vdW-DF-cx run on Ag4BC [P4/mmm] finished: volume per atom = 14.3 Å3/atom
r²SCAN run on Mo2TiB4 [Immm] finished: volume per atom = 9.5 Å3/atom
TM run on In2Hf2N [R-3m] finished: calculated band-gap energy = 0.00 eV
HISS+SOC run on AgCu2SbSe4 [I-42m], on the lattice of AgCu2PSe4 finished: calculated band-gap energy = 0.76 eV
LDA run on Ga5PdSc3 [P-62m] finished: electronic DOS in a window of about ±0.2 eV centered on the Fermi energy = 0.270 states/eV per atom
GGA-PBEsol run on CuIrV2 [P4/mmm] finished: θD^el = 391.2 K
GGA-PBEsol run on InPt2Mg [P4/mmm] finished: volume per atom = 16.5 Å3/atom
GGA-PBEsol run on AgZr4Hf [P4/mmm] finished: formation enthalpy = -0.04 eV/atom